Simulation summary

[r2SCAN ΔSCF on r2SCAN+rVV10 geometries] Ir(111), with a quarter layer of O in fcc hollows (2×2), surface Ir atom (bonded to H and 9 Ir, and to Al of the adsorbate; 1.2 Å below the adsorbate-free surface's top heavy atom; one of 2 alike) beside reacted AlH3(NMe3) (split into C3H11AlN (on Ir and O) and H (on Ir)), coverage 0.98 per nm² (remark: its lab check passed, but had no case like this; other products may be lower): Ir 4f7/2 binding energy (referenced to the Fermi level, calibrated to one measured line) = 60.79 eV, binding energy offset of the iridium 4f7/2 photoemission peak from the substrate's own peak = -0.02 eV, Ir 4f7/2 XPS shift due to initial-state effects, measured from the substrate's own peak = -0.25 eV, final-state term of ΔEB(Ir 4f7/2) relative to the substrate peak = 0.23 eV